* Hf₂InN₂ (P2/m, #10): HSE06+D3(BJ) (remark: doubtful: the cell and its end members may not have kept one structure) energy of mixing ΔE_mix (reference states: In₃N₂ and Hf₃N₂, both in space group R3̄m) -111.9 meV atom⁻¹